First-principles data

crystal	symmetry	case	theory	energy relative to the unstrained cell [meV/atom]	mean in-plane stress, positive in tension [GPa]
NbMnCoAl	F-43m	-1.5% biaxial strain in the (001) plane	LDA	7.548	-6.386
IrNi<sub>3</sub>Si<sub>4</sub>	Pm, monoclinic	-1% biaxial strain in the (100) plane	MACE-MPA-0 (machine-learned potential)	1.916	-2.437
In<sub>4</sub>PAs<sub>2</sub>Sb	R3m, rhombohedral	+3% biaxial strain in the (0001) plane	SevenNet-l3i5 (machine-learned potential)	14.15	2.391
Zn2AsI	R3m	-1% biaxial strain in the (0001) plane	PBEsol	2.267	-1.272